PET-OMAD-S (machine-learned potential) gives Ba4Mg4AlGa3 (I4mm) a formation energy per atom of -0.27 eV/atom.
vdW-DF3-opt2 gives Mg4CaBa3P4H4 (I4mm) (remark: doubtful: it includes the strain energy of another functional's geometry) a formation energy per atom of -0.86 eV/atom.
PET-OMat-S+D3(BJ) (machine-learned potential) predicts that Al5N3As2 (C2) has a formation energy per atom of -0.85 eV/atom.
SevenNet-0 (machine-learned potential) gives AgNi2La2 (P4/mbm) a formation energy per atom of -0.37 eV/atom.
MACE-MPA-0 (machine-learned potential) predicts that SnIn2Pd5CuSb (Pm) has a formation energy per atom of -0.36 eV/atom.
HSE06 predicts that Mg2SeTe (I-42d) has a formation energy per atom of -1.22 eV/atom.
LDA gives Pb4SnTe5 (Immm) (remark: doubtful: it includes the strain energy of another functional's geometry) a formation energy per atom of -0.36 eV/atom.
TM predicts that a sheet of Zr2TiSnTe8 (P2/m) (1 layer) (remark: doubtful: it includes the strain energy of another functional's geometry) has a formation energy per atom of -0.60 eV/atom.